Calculated properties

| crystal | system | functional | remark | ΔE_ads (negative means binding) [eV] |
|---|---|---|---|---|
| SbH3 on α-cristobalite SiO2(101) with 4.9 single silanols per nm² | molecularly adsorbed at 0.61 per nm² | RPBE-D3//r2SCAN+rVV10 | the same calculation in r2SCAN+rVV10 missed its lab check | -0.25 |
| SiPh(OMe)3 adsorbed on hydroxylated α-Al2O3(0001), with 15.3 bridging OH per nm² | coverage 0.73 per nm², intact | ωB97M-V//r2SCAN+rVV10 | not checked against measurements | -1.23 |